Calculated properties

SbAsTe3 (P2_1/m); r2SCAN+rVV10; elastic shear modulus 20 GPa; E-modulus 49 GPa